Q: What does ωB97M-V/SMD//B3LYP-D4 give for H₃PO₄-mediated Si–N bond scission by water at the Si(NH₂)₂-NH unit of the Si(NH₂)₂NH(SiH₂NH)₃ ring (silicon nitride cluster model, aqueous phase) (3 additional explicit H₂O, etchant at 1 mol L⁻¹, associative reaction path) (remark: this method missed its lab check)?
A: The relative free energy of the H-transfer TS7 with respect to the isolated reactants at 25 °C is -16.2 kJ mol⁻¹, the Gibbs free energy of intermediate 7 (adduct) relative to the separated reactants at 25 °C is -23.1 kJ mol⁻¹, the Gibbs energy of the eighth transition state relative to the separated reactants (Si-N breaks, 25 °C) is -8.2 kJ/mol and the ΔG of the product complex vs. separated reactants (25 °C) is -78.3 kJ mol⁻¹.

Task: estimate the vdW-DF2 result for BF3 adsorbed on bare Al(111) (coverage 0.91 per nm², intact) (remark: the same calculation in r2SCAN+rVV10 missed its lab check).
Answer: adsorption energy, negative when adsorption is favourable -0.19 eV

Task: estimate the r2SCAN ΔSCF on r2SCAN+rVV10 geometries result for a Si atom (bonded to F and 3 C) of intact adsorbed SiMe3F on Ir(111), with a quarter layer of O in fcc hollows (2×2) (coverage 0.98 per nm²) (remark: not checked against measurements).
Answer: initial-state part of the Si 2p3/2 shift (relative to Si bonded to F and 3 C in gaseous SiMe3F, after adding the adsorbate-free surface's work function) 1.19 eV

Task: estimate the r²SCAN result for Sn₄Ni₃ (C2/m) (Ni3Sn4-type structure, axes b < c < a, β = 105°, in shear on (010) along [001], other stresses relaxed).
Answer: stored elastic energy under 1.4% shear deformation 0.7 meV per atom, stored elastic energy under 3.5% shear deformation 4.1 meV per atom, stored elastic energy under 7% shear deformation 15.9 meV per atom, stored elastic energy under 10.5% shear deformation 34.9 meV per atom, stored elastic energy under 14% shear deformation 60.1 meV per atom and stored elastic energy under 17.5% shear deformation 89.9 meV per atom